DFT results

With r²SCAN+rVV10, we obtain for InSiTe3 [P-31m, No. 162] a calculated minimum direct band gap of 0.94 eV.

With HSE06, we obtain for BeB2C2 [Pmmn, No. 59] a calculated minimum direct band gap of 1.67 eV.

With HSE06, we obtain for Sc3InSe6 [R3] a calculated minimum direct band gap of 2.22 eV.

Calculations on In2AgAsTe2 [I-4m2, No. 119] with HSE06 yield a calculated minimum direct band gap of 0.49 eV, a calculated electronic band gap Eg with SOC included of 0.30 eV, a volumetric mass density of 5.75 g/cm^3 and an energy relative to competing phases of 13 meV per atom.